DFT results

film of orthorhombic Ta3S2(010) on fcc Cu(110) | r²SCAN+rVV10 | work of separation: 1.08 J/m² | shortest distance across: 2.13 Å | contact potential: 0.397 eV